Relaxed structures from a DFT study of AlH(CH3)2 adsorbed on Al/Ir-terminated IrAl(110) precovered with 2.9 CH2CHCH2 per nm²

They can include metastable forms and reference structures, such as a clean host or a free molecule. Learned potentials proposed many of the starting structures, and made any amorphous part.

A slab (Al33C11H22Ir32), relaxed in rev-vdW-DF2 with the first 32 atoms held:
98
Lattice="10.4141 0 0 -3.4714 9.8185 0 0 0 25" pbc="T T F"
Ir 0.868 1.227 6
Al 3.471 1.227 6
Ir 6.075 1.227 6
Al 8.678 1.227 6
Al 0 3.682 6
Ir 2.603 3.682 6
Al 5.207 3.682 6
Ir 7.81 3.682 6
Ir -0.868 6.136 6
Al 1.736 6.136 6
Ir 4.339 6.136 6
Al 6.943 6.136 6
Al -1.736 8.591 6
Ir 0.868 8.591 6
Al 3.471 8.591 6
Ir 6.075 8.591 6
Al 0 0 8.126
Ir 2.603 0 8.126
Al 5.207 0 8.126
Ir 7.81 0 8.126
Ir -0.868 2.455 8.126
Al 1.736 2.455 8.126
Ir 4.339 2.455 8.126
Al 6.943 2.455 8.126
Al -1.736 4.909 8.126
Ir 0.868 4.909 8.126
Al 3.471 4.909 8.126
Ir 6.075 4.909 8.126
Ir -2.603 7.364 8.126
Al 0 7.364 8.126
Ir 2.603 7.364 8.126
Al 5.207 7.364 8.126
Ir 0.869 1.229 10.22
Ir 6.064 1.232 10.228
Ir 2.611 3.682 10.22
Ir 7.838 3.668 10.238
Ir -0.892 6.134 10.249
Ir 4.316 6.16 10.216
Ir 0.877 8.575 10.227
Ir 6.076 8.584 10.226
Al 3.475 1.234 10.271
Al 8.683 1.228 10.274
Al -0.01 3.682 10.302
Al 5.205 3.674 10.256
Al 1.735 6.142 10.274
Al 6.952 6.144 10.286
Al -1.741 8.58 10.296
Al 3.468 8.587 10.291
Ir 6.066 4.952 12.296
Al 1.804 9.8 12.347
Ir 7.856 0.035 12.385
Ir 2.632 0.078 12.38
Al 1.697 2.492 12.357
Al 6.913 2.538 12.37
Ir 0.947 4.941 12.377
Al 3.532 4.884 12.367
Al -0.065 7.405 12.356
Al 5.168 7.375 12.405
Al -3.42 9.778 12.354
Ir 4.333 2.409 12.451
Ir 9.539 2.393 12.458
Ir 2.551 7.349 12.48
Ir 7.799 7.365 12.502
Al -1.651 4.872 12.574
H 8.607 4.862 14.412
Al 7.019 5.521 14.448
C 3.17 0.371 14.469
C 8.034 0.544 14.488
C 4.207 1.45 14.485
C 8.602 1.922 14.493
C 3.811 2.822 14.545
C 1.05 5.486 14.477
C 1.65 6.851 14.505
C -0.408 2.155 14.594
C 3.063 7.046 14.592
C -2.658 7.684 14.702
H 7.941 2.735 14.824
H 2.756 3.022 14.775
H 3.678 6.17 14.83
H -2.114 8.626 14.804
H 5.192 1.19 14.89
H 0.221 1.301 14.875
H 0.051 5.465 14.937
H 1.007 7.66 14.872
H 7.062 0.502 15.001
H 2.273 0.701 15.019
H -0.073 3.108 15.008
H 4.495 3.55 14.983
H 1.698 4.769 15.006
H 3.439 7.972 15.034
H 0.066 9.274 14.953
H 5.244 9.653 14.983
H 6.782 7.846 15.198
H -2.064 6.991 15.34
C 6.334 5.237 16.282
H 6.178 4.161 16.472
H 5.369 5.74 16.456
H 7.043 5.602 17.042

A slab (Al33C11H22Ir32), relaxed in rev-vdW-DF2 with the first 32 atoms held:
98
Lattice="10.4141 0 0 -3.4714 9.8185 0 0 0 25" pbc="T T F"
Ir 0.868 1.227 6
Al 3.471 1.227 6
Ir 6.075 1.227 6
Al 8.678 1.227 6
Al 0 3.682 6
Ir 2.603 3.682 6
Al 5.207 3.682 6
Ir 7.81 3.682 6
Ir -0.868 6.136 6
Al 1.736 6.136 6
Ir 4.339 6.136 6
Al 6.943 6.136 6
Al -1.736 8.591 6
Ir 0.868 8.591 6
Al 3.471 8.591 6
Ir 6.075 8.591 6
Al 0 0 8.126
Ir 2.603 0 8.126
Al 5.207 0 8.126
Ir 7.81 0 8.126
Ir -0.868 2.455 8.126
Al 1.736 2.455 8.126
Ir 4.339 2.455 8.126
Al 6.943 2.455 8.126
Al -1.736 4.909 8.126
Ir 0.868 4.909 8.126
Al 3.471 4.909 8.126
Ir 6.075 4.909 8.126
Ir -2.603 7.364 8.126
Al 0 7.364 8.126
Ir 2.603 7.364 8.126
Al 5.207 7.364 8.126
Ir 0.881 1.224 10.246
Ir 6.077 1.233 10.207
Ir 2.593 3.688 10.202
Al 5.21 3.678 10.243
Ir 7.843 3.666 10.237
Ir -0.881 6.135 10.247
Ir 4.315 6.148 10.21
Ir 6.075 8.585 10.218
Al 3.482 1.231 10.266
Al 8.679 1.222 10.275
Al -0.019 3.677 10.302
Al 1.73 6.137 10.274
Al 6.964 6.148 10.282
Al -1.732 8.584 10.308
Ir 0.873 8.586 10.257
Al 3.473 8.58 10.295
Al 1.72 2.503 12.339
Al 3.566 4.864 12.35
Ir 6.092 4.957 12.293
Al 5.309 0.005 12.359
Ir 2.669 0.086 12.443
Ir 4.362 2.407 12.353
Al 6.898 2.527 12.373
Ir 0.918 4.917 12.375
Al -0.047 7.359 12.38
Al 5.188 7.36 12.39
Al -3.427 9.765 12.353
Ir 4.414 9.805 12.38
Ir 9.521 2.377 12.461
Ir 2.573 7.334 12.476
Ir -2.589 7.364 12.487
Al -1.643 4.884 12.618
C 3.696 2.298 14.422
C 7.786 0.628 14.453
C 2.828 1.073 14.476
C 8.454 1.962 14.457
H 8.594 4.903 14.49
C 1.264 5.237 14.492
Al 6.974 5.487 14.469
C 2.507 6.031 14.456
C -0.005 9.612 14.454
C -0.542 2.07 14.593
H 3.448 5.478 14.621
H 1.086 9.643 14.598
C 2.545 7.437 14.667
C 7.566 7.742 14.661
H 7.861 2.822 14.796
H 3.164 3.18 14.805
H -2.436 8.745 14.825
H 6.769 0.687 14.865
H -0.025 1.152 14.895
H 1.873 1.155 15.004
H 4.604 2.172 15.033
H -0.14 2.977 15.049
H 1.406 4.277 15.006
H 0.43 5.778 14.964
H 3.475 7.885 15.023
H -0.461 8.773 14.986
H 4.889 9.713 15.043
H 6.543 7.796 15.081
H 1.65 7.874 15.111
H -2.236 7.112 15.348
C 6.167 5.252 16.255
H 5.876 4.197 16.396
H 5.248 5.854 16.362
H 6.846 5.527 17.077

A slab (Al33C11H22Ir32), relaxed in rev-vdW-DF2 with the first 32 atoms held:
98
Lattice="10.4141 0 0 -3.4714 9.8185 0 0 0 25" pbc="T T F"
Ir 0.868 1.227 6
Al 3.471 1.227 6
Ir 6.075 1.227 6
Al 8.678 1.227 6
Al 0 3.682 6
Ir 2.603 3.682 6
Al 5.207 3.682 6
Ir 7.81 3.682 6
Ir -0.868 6.136 6
Al 1.736 6.136 6
Ir 4.339 6.136 6
Al 6.943 6.136 6
Al -1.736 8.591 6
Ir 0.868 8.591 6
Al 3.471 8.591 6
Ir 6.075 8.591 6
Al 0 0 8.126
Ir 2.603 0 8.126
Al 5.207 0 8.126
Ir 7.81 0 8.126
Ir -0.868 2.455 8.126
Al 1.736 2.455 8.126
Ir 4.339 2.455 8.126
Al 6.943 2.455 8.126
Al -1.736 4.909 8.126
Ir 0.868 4.909 8.126
Al 3.471 4.909 8.126
Ir 6.075 4.909 8.126
Ir -2.603 7.364 8.126
Al 0 7.364 8.126
Ir 2.603 7.364 8.126
Al 5.207 7.364 8.126
Ir 0.861 1.235 10.223
Ir 6.074 1.236 10.228
Ir 2.613 3.671 10.222
Ir 7.839 3.67 10.235
Ir -0.885 6.129 10.245
Ir 4.307 6.156 10.218
Ir 0.87 8.59 10.222
Ir 6.08 8.58 10.231
Al 3.48 1.234 10.269
Al 8.683 1.228 10.274
Al -0.014 3.683 10.299
Al 5.202 3.679 10.254
Al 1.729 6.146 10.272
Al 6.953 6.145 10.285
Al -1.742 8.579 10.296
Al 3.47 8.582 10.294
Al 1.706 2.508 12.343
Ir 6.072 4.953 12.294
Al 1.79 9.789 12.345
Ir 7.844 0.04 12.385
Ir 2.669 0.055 12.376
Al 6.914 2.534 12.358
Al 3.541 4.901 12.372
Ir 0.906 4.959 12.374
Al -0.067 7.391 12.356
Al 5.165 7.381 12.42
Al -3.419 9.786 12.353
Ir 4.315 2.435 12.452
Ir 9.554 2.4 12.465
Ir 2.562 7.327 12.477
Ir 7.785 7.381 12.511
Al -1.665 4.874 12.607
Al 6.989 5.591 14.449
C 8.104 0.491 14.491
C 2.823 0.629 14.469
C 8.555 1.905 14.489
C 3.434 1.991 14.481
H 8.559 4.862 14.466
C 1.321 5.274 14.484
C 2.403 6.297 14.512
C 4.852 2.141 14.56
C -0.49 2.27 14.627
C 2.1 7.689 14.592
C -2.48 7.656 14.71
H 5.428 1.244 14.816
H 7.811 2.665 14.768
H 1.064 7.956 14.84
H -1.693 8.406 14.779
H 2.816 2.811 14.865
H 3.39 5.97 14.864
H 5.391 9.652 14.945
H 7.164 0.365 15.044
H 1.851 0.622 14.978
H 0.197 1.486 14.961
H 5.258 3.06 14.983
H -0.263 3.263 15.016
H 1.633 4.348 14.984
H 0.402 5.638 14.974
H 2.84 8.356 15.037
H 0.008 9.734 14.992
H 7.047 8.071 15.215
H -2.069 6.849 15.362
C 6.119 5.534 16.227
H 5.377 6.349 16.301
H 5.578 4.593 16.414
H 6.838 5.672 17.05

A slab (Al33C11H22Ir32), relaxed in rev-vdW-DF2 with the first 32 atoms held:
98
Lattice="10.4141 0 0 -3.4714 9.8185 0 0 0 25" pbc="T T F"
Ir 0.868 1.227 6
Al 3.471 1.227 6
Ir 6.075 1.227 6
Al 8.678 1.227 6
Al 0 3.682 6
Ir 2.603 3.682 6
Al 5.207 3.682 6
Ir 7.81 3.682 6
Ir -0.868 6.136 6
Al 1.736 6.136 6
Ir 4.339 6.136 6
Al 6.943 6.136 6
Al -1.736 8.591 6
Ir 0.868 8.591 6
Al 3.471 8.591 6
Ir 6.075 8.591 6
Al 0 0 8.126
Ir 2.603 0 8.126
Al 5.207 0 8.126
Ir 7.81 0 8.126
Ir -0.868 2.455 8.126
Al 1.736 2.455 8.126
Ir 4.339 2.455 8.126
Al 6.943 2.455 8.126
Al -1.736 4.909 8.126
Ir 0.868 4.909 8.126
Al 3.471 4.909 8.126
Ir 6.075 4.909 8.126
Ir -2.603 7.364 8.126
Al 0 7.364 8.126
Ir 2.603 7.364 8.126
Al 5.207 7.364 8.126
Ir 0.851 1.236 10.219
Ir 6.068 1.232 10.227
Ir 2.644 3.656 10.222
Ir 7.819 3.681 10.223
Ir 4.356 6.123 10.202
Ir -0.903 6.172 10.232
Ir 0.845 8.599 10.212
Ir 6.079 8.587 10.227
Al 3.481 1.223 10.28
Al 8.678 1.237 10.284
Al 0.005 3.691 10.268
Al 5.2 3.679 10.302
Al 1.725 6.138 10.251
Al 6.94 6.146 10.283
Al -1.731 8.578 10.313
Al 3.459 8.582 10.286
Ir 0.875 4.929 12.255
Ir 2.556 7.291 12.329
Al -3.421 9.797 12.349
Ir 2.639 0.039 12.373
Ir 7.833 0.068 12.384
Al 1.696 2.507 12.356
Al 6.886 2.487 12.352
Al -1.673 4.901 12.358
Ir 6.11 4.953 12.384
Al 5.097 7.388 12.39
Al 1.78 9.723 12.394
Ir 4.307 2.426 12.475
Ir 9.542 2.429 12.47
Al 3.509 4.931 12.455
Ir 7.759 7.352 12.475
Al -0.021 7.401 12.762
C 8.232 0.437 14.484
C 2.794 0.512 14.488
C 9.366 1.4 14.503
C 3.312 1.898 14.51
C 6.416 5.346 14.497
C 7.591 6.249 14.517
H 0.062 7.282 14.525
C 4.699 2.203 14.622
C 9.151 2.808 14.605
C 7.474 7.661 14.636
H -0.078 1.015 14.844
H 2.607 2.685 14.809
H -1.855 5.81 14.801
Al 1.814 6.976 14.775
H 5.367 1.383 14.906
H 8.137 3.129 14.867
H 5.529 5.83 14.938
H 6.496 8.053 14.937
H 1.813 0.448 14.978
H 7.344 0.879 14.958
H -0.48 3.431 15.042
H 1.328 4.407 15.032
H 6.611 4.411 15.037
H -2.088 8.206 15.043
H 4.987 9.321 15.01
H 0.006 9.619 14.974
H 4.975 3.167 15.052
C 1.848 5.171 15.635
H 2.891 4.824 15.768
H 2.22 9.401 15.829
C 2.301 8.348 16.131
H 3.342 8.189 16.464
H 1.384 5.193 16.637
H 1.657 8.206 17.016

A slab (Al33C11H22Ir32), relaxed in rev-vdW-DF2 with the first 32 atoms held:
98
Lattice="10.4141 0 0 -3.4714 9.8185 0 0 0 25" pbc="T T F"
Ir 0.868 1.227 6
Al 3.471 1.227 6
Ir 6.075 1.227 6
Al 8.678 1.227 6
Al 0 3.682 6
Ir 2.603 3.682 6
Al 5.207 3.682 6
Ir 7.81 3.682 6
Ir -0.868 6.136 6
Al 1.736 6.136 6
Ir 4.339 6.136 6
Al 6.943 6.136 6
Al -1.736 8.591 6
Ir 0.868 8.591 6
Al 3.471 8.591 6
Ir 6.075 8.591 6
Al 0 0 8.126
Ir 2.603 0 8.126
Al 5.207 0 8.126
Ir 7.81 0 8.126
Ir -0.868 2.455 8.126
Al 1.736 2.455 8.126
Ir 4.339 2.455 8.126
Al 6.943 2.455 8.126
Al -1.736 4.909 8.126
Ir 0.868 4.909 8.126
Al 3.471 4.909 8.126
Ir 6.075 4.909 8.126
Ir -2.603 7.364 8.126
Al 0 7.364 8.126
Ir 2.603 7.364 8.126
Al 5.207 7.364 8.126
Ir 6.063 1.222 10.248
Ir 0.828 1.253 10.209
Ir 2.592 3.683 10.205
Ir 7.844 3.68 10.24
Ir -0.89 6.128 10.242
Ir 4.32 6.161 10.204
Ir 0.907 8.574 10.243
Ir 6.088 8.582 10.216
Al 3.488 1.234 10.264
Al 8.661 1.233 10.272
Al -0.01 3.68 10.308
Al 5.202 3.675 10.251
Al 1.734 6.137 10.267
Al 6.957 6.153 10.281
Al -1.731 8.588 10.251
Al 3.458 8.597 10.309
Ir 2.587 0.036 12.226
Al 0.021 0.001 12.342
Ir 6.085 4.965 12.282
Al -0.047 7.379 12.316
Ir 7.792 0.058 12.362
Al 1.725 2.485 12.383
Ir 4.312 2.486 12.392
Al 6.9 2.517 12.373
Ir 0.93 4.928 12.371
Al 3.531 4.902 12.353
Al 5.176 7.384 12.388
Ir 9.525 2.405 12.468
Ir 2.586 7.314 12.453
Ir -2.622 7.464 12.493
Al -1.675 4.882 12.587
Al 1.745 9.777 12.717
H 8.591 5.043 14.393
Al 7.029 5.746 14.387
C 8.402 0.178 14.451
C 9.5 1.18 14.458
C 4.871 1.883 14.5
C 3.765 2.788 14.51
C 1.062 5.44 14.476
C 1.608 6.823 14.485
C 9.248 2.574 14.621
C 3.005 7.086 14.595
C -2.246 7.887 14.64
C 4.737 0.41 14.675
H 0.089 0.819 14.73
H -1.565 8.752 14.657
H 5.837 2.313 14.797
H 2.794 2.388 14.832
H 0.924 7.625 14.791
H 8.24 2.859 14.946
H 3.952 3.808 14.86
H 0.069 5.389 14.945
H 3.655 6.248 14.873
H 5.264 9.036 14.867
H 3.717 0.138 14.991
H 7.533 0.531 15.028
H -0.383 3.203 15.048
H 1.741 4.739 14.985
H 3.319 8.041 15.018
H -1.713 7.107 15.222
H 7.282 8.192 15.22
H 1.991 9.808 15.39
C 6.309 5.754 16.224
H 5.798 4.8 16.437
H 5.566 6.556 16.369
H 7.096 5.889 16.982

A slab (Al33C11H22Ir32), relaxed in rev-vdW-DF2 with the first 32 atoms held:
98
Lattice="10.4141 0 0 -3.4714 9.8185 0 0 0 25" pbc="T T F"
Ir 0.868 1.227 6
Al 3.471 1.227 6
Ir 6.075 1.227 6
Al 8.678 1.227 6
Al 0 3.682 6
Ir 2.603 3.682 6
Al 5.207 3.682 6
Ir 7.81 3.682 6
Ir -0.868 6.136 6
Al 1.736 6.136 6
Ir 4.339 6.136 6
Al 6.943 6.136 6
Al -1.736 8.591 6
Ir 0.868 8.591 6
Al 3.471 8.591 6
Ir 6.075 8.591 6
Al 0 0 8.126
Ir 2.603 0 8.126
Al 5.207 0 8.126
Ir 7.81 0 8.126
Ir -0.868 2.455 8.126
Al 1.736 2.455 8.126
Ir 4.339 2.455 8.126
Al 6.943 2.455 8.126
Al -1.736 4.909 8.126
Ir 0.868 4.909 8.126
Al 3.471 4.909 8.126
Ir 6.075 4.909 8.126
Ir -2.603 7.364 8.126
Al 0 7.364 8.126
Ir 2.603 7.364 8.126
Al 5.207 7.364 8.126
Ir 0.859 1.232 10.224
Ir 6.064 1.227 10.225
Ir 2.65 3.658 10.226
Ir 7.822 3.681 10.223
Al 1.738 6.138 10.242
Ir 4.365 6.109 10.206
Ir -0.9 6.17 10.227
Ir 0.834 8.606 10.208
Ir 6.082 8.578 10.227
Al 3.476 1.23 10.291
Al 8.682 1.234 10.282
Al 0.016 3.693 10.288
Al 5.211 3.673 10.314
Al 6.947 6.139 10.291
Al -1.742 8.586 10.313
Al 3.456 8.568 10.28
Ir 0.907 4.954 12.269
Ir 2.58 7.31 12.279
Ir 2.631 0.054 12.401
Ir 7.843 0.053 12.377
Al 1.699 2.512 12.376
Al 6.899 2.49 12.358
Al -1.659 4.879 12.373
Ir 6.145 4.936 12.399
Al 5.126 7.395 12.37
Al 1.805 9.742 12.381
Al -3.398 9.787 12.362
Ir 4.329 2.408 12.495
Ir 9.544 2.409 12.474
Al 3.488 4.912 12.486
Ir 7.772 7.328 12.494
Al 0.011 7.37 12.489
C 3.047 0.363 14.509
C 8.22 0.445 14.473
C 4.168 1.341 14.523
C 9.36 1.41 14.506
C 6.163 5.526 14.493
C 6.823 6.863 14.52
C 3.959 2.747 14.637
C 9.144 2.818 14.603
C -2.174 7.005 14.617
H 5.144 0.946 14.836
H 7.306 0.884 14.909
H -0.095 1.013 14.865
H 2.953 3.092 14.909
H 8.132 3.153 14.858
H 5.154 5.575 14.927
H -1.585 6.113 14.863
H 6.216 7.7 14.887
H 4.996 9.299 14.945
H 2.157 0.772 15.015
H -0.48 3.444 15.022
H -0.136 9.24 14.994
H 4.758 3.357 15.06
H 6.753 4.783 15.054
H -1.78 7.918 15.067
H 2.702 8.08 15.47
C 2.654 8.373 16.536
H 1.655 8.809 16.707
Al 4.107 9.603 17.039
H 6.322 2.063 17.084
H 2.703 7.434 17.114
H 5.576 9.001 17.305
H 8.05 2.31 17.451
C 7.195 1.633 17.604
H 6.96 1.663 18.682

A slab (Al33C11H22Ir32), relaxed in rev-vdW-DF2 with the first 32 atoms held:
98
Lattice="10.4141 0 0 -3.4714 9.8185 0 0 0 25" pbc="T T F"
Ir 0.868 1.227 6
Al 3.471 1.227 6
Ir 6.075 1.227 6
Al 8.678 1.227 6
Al 0 3.682 6
Ir 2.603 3.682 6
Al 5.207 3.682 6
Ir 7.81 3.682 6
Ir -0.868 6.136 6
Al 1.736 6.136 6
Ir 4.339 6.136 6
Al 6.943 6.136 6
Al -1.736 8.591 6
Ir 0.868 8.591 6
Al 3.471 8.591 6
Ir 6.075 8.591 6
Al 0 0 8.126
Ir 2.603 0 8.126
Al 5.207 0 8.126
Ir 7.81 0 8.126
Ir -0.868 2.455 8.126
Al 1.736 2.455 8.126
Ir 4.339 2.455 8.126
Al 6.943 2.455 8.126
Al -1.736 4.909 8.126
Ir 0.868 4.909 8.126
Al 3.471 4.909 8.126
Ir 6.075 4.909 8.126
Ir -2.603 7.364 8.126
Al 0 7.364 8.126
Ir 2.603 7.364 8.126
Al 5.207 7.364 8.126
Ir 6.094 1.213 10.206
Ir 2.579 3.703 10.229
Ir -0.859 6.127 10.229
Ir 4.348 6.117 10.226
Ir 0.863 8.603 10.228
Ir 6.093 8.579 10.196
Ir 0.864 1.237 10.253
Al 3.478 1.232 10.272
Al 8.685 1.225 10.275
Al 0.009 3.674 10.324
Al 5.219 3.674 10.28
Ir 7.819 3.682 10.26
Al 1.73 6.135 10.283
Al 6.941 6.122 10.275
Al -1.726 8.591 10.274
Al 3.473 8.592 10.268
Ir 4.312 2.402 12.335
Al 5.178 7.398 12.326
Ir 7.828 0.022 12.352
Al 6.853 2.416 12.406
Al 1.732 2.491 12.437
Al 3.529 4.829 12.387
Al -1.669 4.865 12.356
Ir 2.614 7.339 12.365
Ir 7.781 7.316 12.368
Al -0.02 7.409 12.37
Al -3.407 9.754 12.356
Ir -0.833 9.798 12.444
Ir 9.514 2.357 12.481
Ir 6.119 4.92 12.478
Ir 0.912 4.963 12.486
Al 1.795 9.797 12.459
H -1.182 9.777 14.049
C 8.482 0.052 14.418
C 9.403 1.224 14.485
C 7.087 5.502 14.506
C 1.955 5.629 14.534
C 7.542 6.914 14.483
C 2.467 7.008 14.495
Al 3.617 1.445 14.57
C 8.839 2.536 14.552
C 5.714 5.135 14.631
C 0.556 5.368 14.612
H 7.756 2.576 14.75
H 7.835 4.763 14.81
H 5.495 8.954 14.78
H -0.013 1.076 14.915
H 2.636 4.829 14.851
H 5.016 5.924 14.928
H -0.078 6.227 14.868
H 6.795 7.579 14.943
H 1.754 7.712 14.943
H 7.581 0.222 15.024
H 5.471 4.155 15.047
H -1.918 7.061 15.004
H 3.442 7.129 14.984
H -1.026 3.294 15.11
H 0.259 4.453 15.12
H 1.388 2.767 15.267
H 2.203 9.725 15.298
C 4.93 0.56 15.776
C 2.253 2.295 15.759
H 5.496 1.337 16.323
H 2.729 3.07 16.388
H 1.857 1.534 16.456
H 0.933 9.775 16.538

A slab (Al33C11H22Ir32), relaxed in rev-vdW-DF2 with the first 32 atoms held:
98
Lattice="10.4141 0 0 -3.4714 9.8185 0 0 0 25" pbc="T T F"
Ir 0.868 1.227 6
Al 3.471 1.227 6
Ir 6.075 1.227 6
Al 8.678 1.227 6
Al 0 3.682 6
Ir 2.603 3.682 6
Al 5.207 3.682 6
Ir 7.81 3.682 6
Ir -0.868 6.136 6
Al 1.736 6.136 6
Ir 4.339 6.136 6
Al 6.943 6.136 6
Al -1.736 8.591 6
Ir 0.868 8.591 6
Al 3.471 8.591 6
Ir 6.075 8.591 6
Al 0 0 8.126
Ir 2.603 0 8.126
Al 5.207 0 8.126
Ir 7.81 0 8.126
Ir -0.868 2.455 8.126
Al 1.736 2.455 8.126
Ir 4.339 2.455 8.126
Al 6.943 2.455 8.126
Al -1.736 4.909 8.126
Ir 0.868 4.909 8.126
Al 3.471 4.909 8.126
Ir 6.075 4.909 8.126
Ir -2.603 7.364 8.126
Al 0 7.364 8.126
Ir 2.603 7.364 8.126
Al 5.207 7.364 8.126
Ir 0.872 1.225 10.231
Ir 6.094 1.22 10.226
Ir 2.618 3.672 10.208
Ir 7.797 3.693 10.232
Ir 4.342 6.131 10.244
Ir -0.893 6.155 10.207
Ir 0.861 8.592 10.248
Ir 6.058 8.601 10.224
Al 3.466 1.226 10.276
Al 8.677 1.23 10.28
Al 0.001 3.692 10.269
Al 5.199 3.691 10.293
Al 1.726 6.132 10.273
Al 6.933 6.133 10.28
Al -1.732 8.598 10.297
Al 3.469 8.6 10.284
Al 6.872 2.503 12.345
Ir 0.882 4.971 12.34
Al -3.436 9.799 12.345
Ir 4.276 2.417 12.378
Ir 9.519 2.431 12.378
Al 1.68 2.555 12.415
Al -1.66 4.909 12.387
Al 3.457 4.857 12.433
Ir 7.749 7.324 12.386
Al -0.078 7.368 12.448
Ir 2.565 7.385 12.422
Al 5.136 7.403 12.357
Al 1.754 9.79 12.373
Ir 2.613 0.055 12.464
Ir 7.811 0.064 12.475
Ir 6.069 4.955 12.475
H 2.883 7.317 14.035
C 3.568 0.463 14.486
C 8.049 1.174 14.515
C 4.27 1.781 14.46
C 9.22 2.08 14.492
C 6.239 5.974 14.514
C 7.368 6.942 14.49
C 2.144 0.413 14.573
C 6.491 4.572 14.598
Al 1.527 5.914 14.582
C 4.712 9.578 14.626
H 1.642 1.357 14.823
H 7.095 1.617 14.828
H -0.319 1.596 14.948
H 5.267 1.7 14.912
H 7.514 4.277 14.861
H 5.263 6.34 14.86
H -2.151 6.501 14.947
H 5.7 9.201 14.91
H 0.659 9.417 14.857
H 3.704 2.54 15.016
H 9.039 3.026 15.015
H 5.724 3.928 15.03
H 7.127 7.869 15.026
H 3.885 9.005 15.049
H -1.791 9.357 15.034
H 3.767 4.633 15.254
H -0.431 7.601 15.34
C 2.858 5.002 15.755
C 0.318 6.936 15.794
H 2.381 4.125 16.231
H -0.235 6.229 16.439
H 0.939 7.552 16.471
H 3.181 5.67 16.572
